Simulation summary

Calculations on copper chromite (CuCr2O4) (space group I41/amd) (at 300 K) with r2SCAN+U yield a lattice thermal conductivity (κl) along [100] of 6.8 W m-1 K-1, a lattice thermal conductivity κl in the b direction of 6.8 W m-1 K-1 and a c-axis lattice thermal conductivity of 5.9 W m-1 K-1.

With r2SCAN meta-GGA, we obtain for Sr3MgGeN4 (space group Pnna) (remark: without LO-TO splitting) a highest phonon wavenumber at q = 0 (without LO–TO splitting) of 655 cm⁻¹.

With HSE06 hybrid DFT, we obtain for LaAlTeO6 (space group P-31c) an ε_inf of 3.38, a refractive index n of 1.84, a birefringence of 0.024, a reflectance in the transparent region below the gap of 0.087 and an electronic polarizability of 12.3 Å³ per formula unit.

Calculations on Ca2GeB2O7 (space group P-421m) with r2SCAN meta-GGA yield a nearest-neighbour bond length d(B–O) of 1.38 Å, a nearest-neighbour bond length d(Ge–O) of 1.75 Å and a nearest-neighbour bond length d(Ca–O) of 2.34 Å.

With r2SCAN+rVV10 and r2SCAN, we obtain for AlOCl (space group Pmmn) a frequency ω of the strongest infrared-active mode of 350 cm⁻¹, an IR intensity of the most intense mode of 661 km/mol, a total intensity of the IR-active modes of 1716 km/mol and an ωLO,max of 810 cm⁻¹.

Calculations on RbLiO (space group Pnma) with r2SCAN meta-GGA yield a max. phonon frequency of 696 cm⁻¹, an arithmetic mean of the phonon frequencies of 280 cm⁻¹, a Debye temperature ΘD based on the mean phonon frequency ⟨ω⟩ of 537 K, a largest gap in the phonon spectrum of 0 cm⁻¹, a zero-point energy of 52.1 meV per atom and a constant-volume specific heat capacity at 298 K of 0.570 J/g·K.

Calculations on electrons as charge carriers in orthorhombic zinc silicon nitride (space group Pna21) with r2SCAN + spin-orbit coupling yield a S at carrier concentration 1e+18 cm⁻³ and T = 300 K of -356 μV K⁻¹, a S at carrier concentration 1e+19 cm⁻³ and T = 300 K of -171 μV K⁻¹ and a S at carrier concentration 1e+20 cm⁻³ and T = 300 K of -49 μV K⁻¹.

With r2SCAN meta-GGA, we obtain for NpAs (space group Fm-3m) a formation energy from the elements of -1.40 eV per atom.

With r2SCAN meta-GGA, we obtain for Na3BeAlSi2O8 (space group P21212) a percentage change in lattice constant a for a volume change of 1% of 0.32, a percent change in lattice parameter b per 1% change in volume of 0.33 and a percent expansion of the c axis for 1% volume expansion of 0.35.

With r2SCAN meta-GGA, we obtain for Ti2ZnC MAX phase an electron-phonon resistivity at 300 K of 28.0 uOhm cm.

With r2SCAN + spin-orbit coupling, we obtain for holes in K2CuTaSe4 (space group Fddd) a maximum power factor divided by relaxation time at 300 K of 11 ×10¹⁰ W/(m K² s), a maximum power factor divided by relaxation time at 600 K of 24 ×10¹⁰ W/(m K² s) and a maximum power factor divided by relaxation time at 900 K of 32 ×10¹⁰ W/(m K² s).

With r2SCAN and PBEsol+U, we obtain for BaFe2S3 (space group Pm) an elastic constant C44 of 22.3 GPa, an elastic constant C55 of 14.8 GPa, an elastic constant C66 of 21.8 GPa, an elastic constant C15 of 5.0 GPa, an elastic constant C25 of 2.5 GPa and an elastic constant C35 of 4.7 GPa.

With HSE06 + spin-orbit coupling, we obtain for electrons in NaSr3NbO6 (space group R-3c) a S at carrier concentration 1e+18 cm⁻³ and T = 300 K of -651 μV K⁻¹, a S at carrier concentration 1e+19 cm⁻³ and T = 300 K of -454 μV K⁻¹, a S at carrier concentration 1e+20 cm⁻³ and T = 300 K of -267 μV K⁻¹ and a S at carrier concentration 1e+21 cm⁻³ and T = 300 K of -108 μV K⁻¹.

Calculations on Ba3InB9O18 (space group P63/m) with r2SCAN meta-GGA yield a formation energy from the elements of -2.76 eV per atom.

Calculations on electrons as charge carriers in Zn2SnF6 (space group P-31m) with HSE06 + spin-orbit coupling yield a S at carrier concentration 1e+18 cm⁻³ and T = 600 K of -509 μV K⁻¹, a S at carrier concentration 1e+19 cm⁻³ and T = 600 K of -313 μV K⁻¹, a S at carrier concentration 1e+20 cm⁻³ and T = 600 K of -136 μV K⁻¹ and a S at carrier concentration 1e+21 cm⁻³ and T = 600 K of -62 μV K⁻¹.

With r2SCAN + spin-orbit coupling, we obtain for Cu2CdGeSe3S (space group Cm) (remark: The undoped crystal's own electrons and holes change the coefficient by 10 μV/K or more up to 10¹⁹ per cm³ at 600 K and up to 10²⁰ at 900 K, and the second set's often at heavier doping and lower temperature too. Those values, of which some even have their sign reversed, hang on the gap, and on giving electrons and holes the same relaxation time. r2SCAN usually makes a gap too narrow. HSE06 gives these bands a gap of 0.97 eV) an undoped σ/τ along the least conducting axis at 300 K of 0.0055 ×10¹⁸ per Ω m s, an undoped σ/τ along the least conducting axis at 600 K of 0.24 ×10¹⁸ per Ω m s and an undoped σ/τ along the least conducting axis at 900 K of 1.0 ×10¹⁸ per Ω m s.